DFT results

1. V_O point defect at the 180° DW on (100) in o-HfO$_2$ (Pca2_1), with the tetragonal pattern kept and the polar layers in register, charge +1, defect at (0.25, 0.75, 0.25) of the non-polar parent's cell, 3-fold O site, one defect per 51 Å² of wall: LDA on r²SCAN+rVV10 geometries (remark: not checked against measurements; uncorrected for its images' field, which can attract the wall) abs(ΔE) between the two domains 0.003 eV
2. substitutional Si_Hf defect at the (010) 180° domain wall of Pca2_1 HfO$_2$, with the tetragonal pattern kept and the polar layers in register, at +1% biaxial strain across the polar axis, charge 0, defect at (0, 0, 0) of the non-polar parent's cell, one defect per 53 Å² of wall: r²SCAN+rVV10 (remark: not checked against measurements) abs(ΔE) between the two domains 0.000 eV